Simulation summary

crystal & space group & system & functional & remark & result & lab value \\
\hline
Cu3Au-type Pt$_3$Cd & - & (111) surface plane, slab thickness = 4.6 Å & vdW-DF-C09 & - & density of states within about 0.2 eV of the Fermi energy 1.169 states/eV per atom & - \\
hcp Al & - & (10$\bar{1}$0) surface plane, slab thickness = 4.9 Å & PBEsol & - & average nearest-neighbour interatomic distance 2.733 Å; extent of the slab's atomic coordinates along the surface normal 2.463 Å; shortest nearest-neighbor distance 2.733 Å & - \\
TiGeSi$_2$N$_4$O$_2$ & P1, #1 & - & PBE & - & mean atomic volume 13.8 A^3/atom & - \\
In$_4$CN$_3$ & Pm$\bar{3}$m, #221 & neutral N self-interstitial (N$_\text{i}$), 32 atoms per supercell, pure elements as reference & PBEsol & - & defect formation enthalpy ΔH$_f$ 0.31 eV & - \\
La$_3$SiI$_5$ & P$\bar{1}$, #2 & (100) surface plane, slab thickness = 7.8 Å & PBEsol & doubtful & work function 3.27 eV & - \\
ordered Ga$_{0.2}$Al$_{0.8}$As & Imm2, #44 & (010) surface plane, slab thickness = 10.1 Å & PBE & - & EA 4.43 eV & - \\
In$_3$Ga$_3$Sb$_2$As$_4$ & Cm, #8 & (010) surface plane, slab thickness = 12.8 Å & LDA & doubtful: it includes the strain energy of another functional's geometry & surface formation energy 0.69 J m-2 & - \\
HfGeO$_4$ & Cmmm, #65 & (100) surface plane, slab thickness = 6.5 Å & LDA & - & surface formation energy 1.01 J m-2 & - \\
HfTiNbN3 & I4mm & (110) surface, 4.4 Å film & PBEsol & - & surface formation energy 1.50 J m-2 & - \\
HfSnO$_4$ & I4$_1$/amd, #141 & - & PBEsol & - & orientationally averaged electronic relative permittivity ε$_r$,∞ 4.936; long-wavelength refractive index n$_∞$ averaged over polarisation directions 2.222; double refraction (n$_e$ − n$_o$) 0.242 & - \\
HfZrSe4 & P2/m & - & PET-OMat-S+D3(BJ) (machine-learned potential) & - & mean atomic volume 24.3 A^3/atom & - \\
rock-salt LaSb & Fm$\bar{3}$m, #225 & - & r2SCAN+D4 & - & calculated E$_{gap}$ 0.00 eV & band gap = 0 eV (NaCl type, a metal, no gap) \\